Calculated properties

Compound & System & Method & Remark & C_Q(¹⁷O) [MHz] \\
\hline
InGaZnO4 quenched into the amorphous state at 270 K ps⁻¹ & O atom (bonded to 1 In and 2 Ga; 3.28 Å from the defect) at an O vacancy (charge 0; the missing O was bonded to 2 In and 1 Ga; nearest metals Ga at 1.7 Å, In at 2.0 Å, In at 2.5 Å, Zn at 2.9 Å and In at 3.0 Å) & HSE06 on r2SCAN geometries & such values missed their lab check; a learned potential made the glass & 4.56 \\
non-crystalline In–Ga–Zn oxide with [In]:[Ga]:[Zn] = 5:1:3 & O atom (bonded to 4 In; 3.83 Å from the defect) at interstitial H (charge +1; as a hydroxyl; nearest metals Zn at 2.3 Å, In at 2.6 Å, In at 2.7 Å, In at 2.7 Å and Zn at 3.0 Å) & LAK on r2SCAN geometries & such values missed their lab check; a learned potential made the glass & 2.48 \\
non-crystalline In–Ga–Zn oxide with [In]:[Ga]:[Zn] = 1:3:2 & O atom (bonded to 1 In and 2 Ga at 1.86 to 2.05 Å), pristine structure from quench run 5 & r2SCAN with semicore states & such values missed their lab check; a learned potential made the glass & 4.72 \\
non-crystalline In–Ga–Zn oxide with [In]:[Ga]:[Zn] = 1:1:4 & O atom (bonded to 1 In and 3 Zn at 1.98 to 2.05 Å), pristine structure from quench run 3 & r2SCAN with semicore states & such values missed their lab check; a learned potential made the glass & 1.95 \\
non-crystalline In–Ga–Zn oxide with [In]:[Ga]:[Zn] = 2:1:1 & O atom (bonded to 4 In; 3.54 Å from the defect) at an O vacancy (charge 0; the missing O was bonded to 3 In and 1 Ga; nearest metals In at 1.5 Å, In at 1.9 Å, Ga at 2.4 Å, In at 2.8 Å and Zn at 3.2 Å) & LAK on r2SCAN geometries & such values missed their lab check; a learned potential made the glass; includes a lasting rearrangement of the glass & 1.97 \\